Simulation summary

Ru in Fm-3m, Li on Ru's site at the intrinsic stacking fault on (111) | r2SCAN (VASP) (remark: this method missed its lab check) | change in fault energy per 1% of sites, estimated for a dilute random solid solution: 4.1 mJ/m²
Cu in Fm-3m, Mo on Cu's site at the coherent twin boundary on (111) | DFT (r2SCAN) (remark: this method missed its lab check) | change in fault energy per 1% of sites, estimated for a dilute random solid solution: 2.5 mJ/m²